{"compound": "Be2VBO6", "space_group": "C2", "method": "DFT-r2SCAN", "energy of formation [eV/atom]": -2.54}
{"compound": "ordered Ge0.75Si0.25H", "space_group": "P3m1", "method": "r²SCAN+rVV10", "energy of formation [eV/atom]": 0.10}
{"compound": "chalcopyrite MgGeSb2", "method": "DFT-r2SCAN", "energy of formation [eV/atom]": -0.14}
{"compound": "Sr3W2O7", "space_group": "I4/mmm", "method": "DFT-r2SCAN", "energy of formation [eV/atom]": -2.64}
{"compound": "Na4MgAlAs3", "space_group": "P21/c", "method": "DFT-r2SCAN", "energy of formation [eV/atom]": -0.70}
{"compound": "Te2Se", "space_group": "P2/c", "method": "r²SCANh", "energy of formation [eV/atom]": 0.02}
{"compound": "La2Ag2Ti3O10", "space_group": "I4/mmm", "method": "DFT-r2SCAN", "energy of formation [eV/atom]": -2.93}
{"compound": "Na4In3AlTe8", "space_group": "Cc", "method": "r²SCAN+rVV10", "energy of formation [eV/atom]": -0.73}
{"compound": "GeAsTe3", "space_group": "R3m", "method": "r²SCAN+rVV10", "energy of formation [eV/atom]": 0.00}
{"compound": "nitrogen trifluoride (NF3)", "space_group": "R3m", "method": "DFT-r2SCAN", "energy of formation [eV/atom]": -0.52}
{"compound": "KCuO2", "space_group": "Pmmm", "method": "r²SCAN+U", "energy of formation [eV/atom]": -1.11}
{"compound": "LuVRu2", "space_group": "Fm-3m", "method": "DFT-HSE06", "energy of formation [eV/atom]": -0.35}
{"compound": "Au2TlSb", "space_group": "Pmc21", "method": "DFT-r2SCAN", "energy of formation [eV/atom]": -0.07}
{"compound": "Ag3CdIn4", "space_group": "R-3m", "method": "r²SCAN+rVV10", "energy of formation [eV/atom]": 0.02}
{"compound": "Li2SnWN4", "space_group": "Pmn21", "method": "DFT-r2SCAN", "energy of formation [eV/atom]": -0.53}
{"compound": "RuBi2Sb2I2", "space_group": "Cm", "method": "optB86b-vdW", "energy of formation [eV/atom]": -0.18}